According to r2SCAN+rVV10, a surface N atom (bonded to 3 Si; 2.0 Å below the adsorbate-free surface's top heavy atom; one of 3 alike) beside intact adsorbed HNMe2 on adsorbate-free β-Si3N4(10-10) (θ = 0.76 nm⁻²) (remark: a bond of the surface opens) has a min. N-Si bond distance of 1.75 Å and a maximum N–Si bond length of 1.77 Å.